DFT results

Task: estimate the r²SCAN result for Ag2ZnTiS2Te2 (#42) (remark: without LO-TO splitting).
Answer: highest-frequency Γ mode without LO–TO splitting 383 cm^-1

Task: estimate the GGA-PBEsol result for pyrite-type GeN2 (#205) (+1% (001) biaxial strain).
Answer: mean atomic volume 9 Å³ per atom

Q: What does r²SCAN give for In2GaAl3As4Sb2 (#8)?
A: The maximum zone-centre vibrational frequency of the computational cell is 352.3 cm^-1 and the mixing energy relative to In3Al3As4Sb2 and Ga3Al3As4Sb2 in the Cm structure is 22.73 meV/atom.

Q: What does HSE give for TiNiSi (#129) (using the ZrNiSi cell parameters)?
A: The calculated band gap Eg is 0.0 eV.

Task: estimate the GGA-PBEsol result for BaLa2O2 (#139).
Answer: mean atomic volume 33 Å³ per atom

Task: estimate the MACE-MPA-0 (machine-learned potential) result for NaCuC2 (P4/mmm) (+1% uniaxial strain along [100]).
Answer: mean atomic volume 18 Å³ per atom

Q: What does PET-OMAD-S (machine-learned potential) give for Ag2CdSnS2Se2 (#42)?
A: The frequency of the lowest Γ-point optical mode (negative values denote imaginary frequencies) is 32.70 cm^-1, the mean phonon thermal conductivity κph at a temperature of 300 K is 0.825 W m-1 K-1 and the directionally averaged lattice thermal conductivity at 300 K without isotope scattering is 0.827 W m-1 K-1.

Q: What does HSE give for TlSe-type InGaTe2 (#140) (+2% (110) biaxial strain)?
A: The calculated band gap Eg is 0.3 eV.

Task: estimate the DFT-LDA result for ScAl5N6 (P3m1).
Answer: calculated minimum direct band gap 2.896 eV

Q: What does HSE give for RbCsAg4P2 (#119)?
A: The calculated band gap Eg is 1.6 eV.

Task: estimate the HSE result for CoFCl (#11).
Answer: calculated band gap Eg 4.4 eV

Q: What does GGA-PBEsol give for Sc4N2O3 (C2/m)?
A: The mean clamped-ion dielectric constant is 6.017 and the directionally averaged long-wavelength refractive index is 2.453.

Q: What does GGA-PBEsol give for NaGeSb (#156)?
A: The calculated band gap Eg is 0.0 eV.

Q: What does optPBE-vdW give for Pb2ZnSnSe4 (#10)?
A: The mean atomic volume is 27 Å³ per atom.

Task: estimate the HSE06+D3 result for silicon(IV) fluoride (SiF4) (#217) (at 4 GPa).
Answer: calculated minimum direct band gap 11.18 eV

Q: What does HSE give for Ti4Fe (#87) (at 12 GPa) (remark: without LO-TO splitting)?
A: The highest-frequency Γ mode without LO–TO splitting is 336 cm^-1.

Task: estimate the optB88-vdW+U result for Sr6AlFeO2 (#225) (uniaxial strain ∥ [111]: -1.5%).
Answer: net spin moment 0.2 Bohr magnetons per atom

Q: What does r²SCAN give for MnNiF6 (#148)?
A: The net spin moment is 0.6 Bohr magnetons per atom.
As measured, it has a saturation moment per atom of 0.569 μB (LiSbF6 type, 4.2 K, magnetization vs 1/H).

Q: What does PET-OMAD-S (machine-learned potential) give for Ca3Mg3Zn2 (P-62m) (remark: without LO-TO splitting)?
A: The highest-frequency Γ mode without LO–TO splitting is 209 cm^-1.

Task: estimate the GGA-PBEsol result for Rh5Zn (#65).
Answer: Debye characteristic temperature from elastic data 435.7 K

Task: estimate the GGA-PBEsol result for B3AlAsSb3 (#160) (remark: without LO-TO splitting).
Answer: highest-frequency Γ mode without LO–TO splitting 588 cm^-1

Task: estimate the HSE06+D3(BJ) result for Al2Si (#164).
Answer: frequency of the lowest Γ-point optical mode (negative values denote imaginary frequencies) 217.2 cm^-1

Task: estimate the r2SCAN-L result for Nb2PdSi2 (#71) (uniaxial strain ∥ [100]: -1.5%).
Answer: calculated band gap Eg 0.0 eV

Q: What does r²SCAN give for GeSiC (#44) (uniaxial strain ∥ [100]: -1.5%)?
A: The mean atomic volume is 14 Å³ per atom.